Calculated properties

Crystal  Symmetry  System  Functional  Remark  Result
tetragonal BaMoO4  -  Pd incorporated on the Mo sublattice (PdMo), substituted fraction x = 1/4  r2SCAN+rVV10  -  substitution energy 11.46 eV
K2CdSn  Cmcm, #63  neutral Sn vacancy defect (VSn), 32-atom host supercell  r²SCAN  doubtful: the moment doesn't fit the electron count, so bands are partly filled on this k-mesh  total spin moment per cell 0.746 μ_B; highest spin magnetic moment among all atomic sites 0.048 μ_B
LiSc2NbN4  Fmm2, #42  neutral N vacancy defect (VN) (next to 2 Li, 2 Nb and 2 Sc), 32-atom host supercell  r²SCAN  -  average outward displacement of the defect's nearest neighbors 0.173 Å; largest displacement of a host atom 0.449 Å
In3TiGa5Sb9  P1, #1  near pair  r2SCAN+D3(BJ)  doubtful: it includes the strain energy of another functional's geometry  E_int of the pair (< 0 for attraction) 0.003 eV
ScInN2  P3m1, #156  -  MACE-MPA-0 (machine-learned potential)  -  second-order elastic constant C44 54.48 GPa; polycrystalline Poisson's ratio ν (Hill average) 0.329; longitudinal wave speed cL in a polycrystal 5.843 km s⁻¹; shear sound speed (polycrystalline) 2.949 km s⁻¹; Debye temperature (elastic) 398.2 K
AlSiCN  P3m1, #156  Sn incorporated on the Si sublattice (SnSi), substituted fraction x = 1/18  GGA-PBEsol  -  substitution energy 3.15 eV
RbInBr2  C2/c, #15  -  LAK  -  mh* (harmonic average over directions) 0.627 m_e
Zr8N8Te3Se  Imm2, #44  -  r²SCAN  -  volume 16.4 Å³/atom